{"compound": "Ni3Fe2Sr", "space_group": "No. 191", "method": "r²SCAN", "computed band gap [eV]": 0.00}
{"compound": "La2SCl2", "space_group": "No. 166", "method": "r²SCAN+rVV10", "computed band gap [eV]": 0.00}